At the r2SCAN+rVV10 level, Cr substituting for Si in A15 Mo₃Si [Pm3̄n] (1 out of 8) shows a N(E) within ~0.4 eV of EF of 0.505 states/eV per atom, a spin polarization P close to the Fermi level of 6.23 %, a total spin moment ms of the cell of 3.123 μB and a max. atomic spin moment ms of 2.691 μB.
According to DFT (PBEsol), Co1 Ni2 Si4 Ti2 [P3m1] has a N(E) within ~0.4 eV of EF of 0.354 states/eV per atom.
At the M06-SX level, BaMgAg2In2 [P-3m1] shows a N(E) within ~0.4 eV of EF of 0.373 states/eV per atom.
At the HSE12 level, Au substituting for Fe in L12 Fe3Pt [Pm-3m] (1 in 24) (remark: doubtful: the cells may be in different spin or electronic states, so their differences needn't come from the stated change) shows a N(E) within ~0.4 eV of EF of 0.283 states/eV per atom, a spin polarization P close to the Fermi level of -45.00 % and a total spin moment ms of the cell of 75.23 μB.
According to r2SCAN+rVV10, In1 Sb1 Sn1 [P3m1] (remark: doubtful) has a N(E) within ~0.4 eV of EF of 0.457 states/eV per atom.
At the rev-vdW-DF2 level, TaSe2 [Cm] shows a N(E) within ~0.4 eV of EF of 0.561 states/eV per atom.
According to DFT (r2SCAN), Mn substituting for Rh in Ca2 Pd1 Rh1 Sn4 [Amm2] (1 out of 4) has a N(E) within ~0.4 eV of EF of 0.376 states/eV per atom, a spin polarization P close to the Fermi level of -7.08 %, a total spin moment ms of the cell of 3.708 μB and a max. atomic spin moment ms of 3.963 μB.
According to hybrid DFT (HSE06), Au substituting for Ni in Hf1 Ni1 Si2 [P4/nmm] (1 out of 8) has a N(E) within ~0.4 eV of EF of 0.442 states/eV per atom.
According to optB86b-vdW, a neutral Sn vacancy in Al3 Ru1 Sn2 Y3 [P31m] (27-atom supercell) has a N(E) within ~0.4 eV of EF of 0.440 states/eV per atom.
At the r2SCAN+rVV10 level, Fe1 Si1 [Pm3̄m] (remark: doubtful) shows a N(E) within ~0.4 eV of EF of 0.487 states/eV per atom.
According to DFT (r2SCAN), a neutral Au vacancy in Au1 Ge1 Na1 [Imm2] (24-atom supercell) has a N(E) within ~0.4 eV of EF of 0.275 states/eV per atom.
At the hybrid DFT (HSE06) level, N substituting for O (2-fold site) in PdHgRh2O6 [Cmmm] (1 in 18) shows a N(E) within ~0.4 eV of EF of 0.207 states/eV per atom.
According to r2SCAN+SOC, Sr substituting for Lu in Lu3TlC [Pm-3m] (1 in 24) has a N(E) within ~0.4 eV of EF of 0.321 states/eV per atom.
At the hybrid DFT (HSE06) level, Cd substituting for Cu (site 1 of 4) in Cu7 Pd1 Pt4 [P3̄m1] (with 14.3% cadmium) shows a N(E) within ~0.4 eV of EF of 0.325 states/eV per atom.
According to r2SCAN+SOC, Cd substituting for In (site 1 of 2) in In3 O2 Y9 [P3̄m1] (1 out of 6) has a N(E) within ~0.4 eV of EF of 0.772 states/eV per atom.
According to TM, the neutral C self-interstitial in C2 Pt1 Ti3 [P6₃/mmc] (48-atom supercell) has a N(E) within ~0.4 eV of EF of 0.502 states/eV per atom.
At the AM05 level, C1 Mg2 N1 Ti4 [P3̄m1] shows a N(E) within ~0.4 eV of EF of 0.736 states/eV per atom.
At the hybrid DFT (HSE06) level, H substituting for O in corundum-type Ti₂O₃ (with 4.17% hydrogen) (remark: doubtful: the cell isn't fully relaxed) shows a N(E) within ~0.4 eV of EF of 0.088 states/eV per atom.
At the r2SCAN+rVV10 level, NiAl2O4 [Fd-3m] (remark: doubtful: the cells may be in different spin or electronic states, so their differences needn't come from the stated change) shows a N(E) within ~0.4 eV of EF of 0.428 states/eV per atom and a max. atomic spin moment ms of 1.629 μB.
According to DFT (PBEsol), Al1 La1 Zn1 [Imm2] (remark: doubtful: the average over energy may be far from the value at the Fermi level itself, and can even change the other way) has a N(E) within ~0.4 eV of EF of 0.610 states/eV per atom.
According to DFT (PBEsol), As4 Bi1 Pt4 Sb3 [R3] has a N(E) within ~0.4 eV of EF of 0.160 states/eV per atom and a mixing energy relative to PtSbAs and PtBiAs in the P213 structure of 5.776 meV atom⁻¹.
At the MS0 level, In substituting for Au in Au1 Pt3 [P4/mmm] (with 12.5% indium) shows a N(E) within ~0.4 eV of EF of 1.125 states/eV per atom.
At the DFT (PBEsol) level, a neutral Zr-on-vanadium antisite in Ni3 V1 Zr2 [R3̄m] (24-atom supercell) shows a N(E) within ~0.4 eV of EF of 1.183 states/eV per atom.
According to DFT-LDA, Ge1 Pd2 [I4/mmm] has a N(E) within ~0.4 eV of EF of 0.365 states/eV per atom.